r²SCAN+U shifted to the HSE06 gap predicts that GdMnO₆Sb (P312, trigonal) has a long-wavelength refractive index of 2.08, a high-frequency dielectric constant ε_∞ of 4.32, a real refractive index (589 nm) of 2.14, a long-wavelength birefringence of 0.089, a 589 nm birefringence of 0.102 and an Abbe number of 24.